| Formula | Symmetry | Case | Theory | Remark | Result |
|---|---|---|---|---|---|
| L12 scandium trialuminide | Pm-3m | Re_Al center | r²SCAN | not checked against measurements | lowest eigenvalue of the elastic dipole tensor (positive for lattice expansion) -1.6 eV; intermediate eigenvalue of the elastic dipole tensor (positive for lattice expansion) -1.6 eV; highest principal component of the elastic dipole tensor, P_max (positive for expansion of the host) 1.4 eV |
| zircon-type ZrSiO₄ | - | v_Si center, in its lowest form at each charge | HSE06 | not checked against measurements | lowest principal value of the force dipole tensor at defect charge q = -4, Fermi level at the top of the valence band (positive when it dilates the crystal) 19.0 eV; intermediate principal value of the elastic dipole tensor (positive = expansive) for charge state -4, Fermi level at the VBM 19.0 eV; P_max(q = -4, EF = E_VBM), largest eigenvalue of the elastic dipole tensor (positive = expansion) 31.2 eV |
| alpha-quartz GeO2 | P3121 | B on Ge's site, in its lowest form at each charge | r²SCAN | not checked against measurements | lowest principal value of the force dipole tensor at defect charge q = -1, Fermi level at the top of the valence band (positive when it dilates the crystal) -7.7 eV; intermediate principal value of the elastic dipole tensor (positive = expansive) for charge state -1, Fermi level at the VBM -5.2 eV; P_max(q = -1, EF = E_VBM), largest eigenvalue of the elastic dipole tensor (positive = expansion) -2.7 eV |
| monoclinic hafnium oxide | - | F_O–Si_Hf, in its lowest form at each charge | r²SCAN | not checked against measurements | lowest principal value of the force dipole tensor at defect charge q = -1, Fermi level at the top of the valence band (positive when it dilates the crystal) 5.1 eV; intermediate principal value of the elastic dipole tensor (positive = expansive) for charge state -1, Fermi level at the VBM 10.5 eV; P_max(q = -1, EF = E_VBM), largest eigenvalue of the elastic dipole tensor (positive = expansion) 14.9 eV |
| wurtzite zinc oxide | - | Siᵢ center, in the lowest form on its migration path | PBEsol | a rival form or path lies close; not checked against measurements | lowest principal value of the force dipole tensor at defect charge q = +4, Fermi level at the top of the valence band (positive when it dilates the crystal) 15.8 eV; intermediate principal value of the elastic dipole tensor (positive = expansive) for charge state +4, Fermi level at the VBM 20.4 eV; P_max(q = +4, EF = E_VBM), largest eigenvalue of the elastic dipole tensor (positive = expansion) 22.8 eV |
| bixbyite indium oxide | Ia-3 | Fᵢ–Hᵢ, in its lowest form at each charge | HSE06 | not checked against measurements | lowest principal elastic dipole moment at charge 0 (positive sign: defect expands the lattice) 6.1 eV; median of the three elastic dipole tensor eigenvalues for the defect with charge 0 (positive when the crystal tends to expand) 11.5 eV; largest principal value of the elastic dipole tensor in charge state 0 (positive for lattice expansion) 14.6 eV |
| wurtzite AlN | P63mc | B on Al's site, in its lowest form at each charge | r²SCAN | not checked against measurements | lowest principal value of the force dipole tensor at defect charge q = +1, Fermi level at the top of the valence band (positive when it dilates the crystal) -12.5 eV; intermediate principal value of the elastic dipole tensor (positive = expansive) for charge state +1, Fermi level at the VBM -7.7 eV; P_max(q = +1, EF = E_VBM), largest eigenvalue of the elastic dipole tensor (positive = expansion) 1.2 eV |
| MnP-type nickel monosilicide | Pnma | Sn_Ni center | r²SCAN | not checked against measurements | lowest eigenvalue of the elastic dipole tensor (positive for lattice expansion) 14.7 eV; intermediate eigenvalue of the elastic dipole tensor (positive for lattice expansion) 20.8 eV; highest principal component of the elastic dipole tensor, P_max (positive for expansion of the host) 23.1 eV |
| IGZO | P2/m | Sn_Ga center, with its cations ordered, in its lowest form at each charge | DD-r²SCAN | not checked against measurements | lowest principal value of the force dipole tensor at defect charge q = +1, Fermi level at the top of the valence band (positive when it dilates the crystal) 7.5 eV; intermediate principal value of the elastic dipole tensor (positive = expansive) for charge state +1, Fermi level at the VBM 8.8 eV; P_max(q = +1, EF = E_VBM), largest eigenvalue of the elastic dipole tensor (positive = expansion) 13.7 eV |
| c-silicon | - | N_Si–v_Si, in its lowest form at each charge | r²SCAN | - | lowest principal value of the force dipole tensor at defect charge q = +1, Fermi level at the top of the valence band (positive when it dilates the crystal) -26.0 eV; intermediate principal value of the elastic dipole tensor (positive = expansive) for charge state +1, Fermi level at the VBM -26.0 eV; P_max(q = +1, EF = E_VBM), largest eigenvalue of the elastic dipole tensor (positive = expansion) 1.3 eV |
| monoclinic zirconia | P2₁/c | N_O–Hᵢ, in its lowest form at each charge | HSE06 | the pair may not be bound; not checked against measurements | lowest principal value of the force dipole tensor at defect charge q = -2, Fermi level at the top of the valence band (positive when it dilates the crystal) -2.5 eV; intermediate principal value of the elastic dipole tensor (positive = expansive) for charge state -2, Fermi level at the VBM 5.3 eV; P_max(q = -2, EF = E_VBM), largest eigenvalue of the elastic dipole tensor (positive = expansion) 13.6 eV |
| hexagonal gallium nitride | - | Pd_Ga center, in its lowest form at each charge | HSE06 | not checked against measurements | lowest principal value of the force dipole tensor at defect charge q = -1, Fermi level at the top of the valence band (positive when it dilates the crystal) 5.6 eV; intermediate principal value of the elastic dipole tensor (positive = expansive) for charge state -1, Fermi level at the VBM 7.7 eV; P_max(q = -1, EF = E_VBM), largest eigenvalue of the elastic dipole tensor (positive = expansion) 10.9 eV |